First-principles data

Li2NbSe2 (P-4m2)
functional: SevenNet-0 (machine-learned potential)
lowest zone-centre optic mode frequency (negative when imaginary): 62.63 cm-1

TaGaC<sub>2</sub> (P6<sub>3</sub>mc)
functional: PBE
lowest zone-centre optic mode frequency (negative when imaginary): 69.18 cm-1

In<sub>2</sub>AsSb (P3m1)
functional: PET-MAD-S 1.6 (machine-learned potential)
lowest zone-centre optic mode frequency (negative when imaginary): 37.28 cm-1

B3 aluminum monophosphide, +1.2% isotropic strain within the (110) plane
functional: SevenNet-l3i5+D3(BJ) (machine-learned potential)
lowest zone-centre optic mode frequency (negative when imaginary): 398.1 cm-1

α-PbO2-type titanium(IV) oxide, +1.6% [001] uniaxial strain
functional: GFN1-xTB (tight binding)
lowest zone-centre optic mode frequency (negative when imaginary): 131.9 cm-1

indium mononitride (InN), -1.2% isotropic strain within the (11-20) plane
functional: PBEsol
lowest zone-centre optic mode frequency (negative when imaginary): 82.10 cm-1

Ge<sub>2</sub>SSe, isolated sheet, uniaxial strain of +4% parallel to the shortest primitive vector, no Poisson relaxation
functional: CHGNet 0.3.0 (machine-learned potential)
remark: doubtful: it relaxed to a cell whose proportions differ from the given one's by over 8%
lowest zone-centre optic mode frequency (negative when imaginary): 44.05 cm-1

Al<sub>2</sub>AsN (P4/mmm), -1.5% [100] uniaxial strain
functional: PET-MAD-S 1.6 (machine-learned potential)
lowest zone-centre optic mode frequency (negative when imaginary): -349.6 cm-1

AlIn<sub>2</sub>As<sub>2</sub>Sb (P3m1)
functional: PBEsol
lowest zone-centre optic mode frequency (negative when imaginary): 31.78 cm-1

InBPSb (Pmm2)
functional: PBEsol
lowest zone-centre optic mode frequency (negative when imaginary): 53.97 cm-1

ZrSi<sub>5</sub>N<sub>8</sub> (R-3m)
functional: GFN1-xTB (tight binding)
lowest zone-centre optic mode frequency (negative when imaginary): 154.5 cm-1

ReO3-type tungstia, fixed ReO<sub>3</sub> cell
functional: PBE
lowest zone-centre optic mode frequency (negative when imaginary): -248.2 cm-1